Computed values

We ran r2SCAN+rVV10 on a free-standing (101) slab of polar orthorhombic (Pca21) HfO₂ with 8 cation layers (polar axis c, with 1 × (O²⁻ added on the positive face and O²⁻ taken off on the negative face) per 36 Å² cell) (remark: not checked against measurements) and found that its bulk energy of the parent phase with respect to monoclinic P21/c bulk is 44.8 meV per cation, its vacuum level difference between the polar faces (positive minus negative) is 1.32 eV and its shift in bulk-based ionization potential from the bare-slab value (averaged over both surfaces) is -0.66 eV.
We ran r2SCAN+rVV10 on the reaction Ru(tmm)(CO)3 → Ru(tmm)(CO)2* + CO* (Ru(tmm)(CO)3 = tricarbonyl(trimethylenemethane)ruthenium) at a full inhibitor layer of acetic acid (bound by AcOH → C2H3O2* + H*; 3.2 per nm²), less one molecule per cell, on clean (001) surface of C54-TiSi₂ (simulation cell cross-section 1.57 nm²) (remark: not checked against measurements; a spectator ligand has slipped on or left its metal; the slab has a lower form) and found that its E(adsorbed products) − E(separated reactants) is -0.39 eV.